Calculated properties

crystal & symmetry & case & theory & density of states within about 0.4 eV of the Fermi level [states/eV per atom] \\
\hline
Ti2In3 & P4/m & - & DFT-PBEsol & 0.668 \\
Sn2SiGe3 & I-4m2 & V_Ge× (next to 4 Sn), simulation box of 30 atoms & DFT-HSE06 & 0.106 \\
Ti2Ni & Fd-3m & Lu_Ti (14-fold site), substituted fraction x = 1/16 & r²SCAN+rVV10 & 1.269 \\
CuAl7 & Fm-3m & - & r²SCAN+D3(BJ)-ATM & 0.340 \\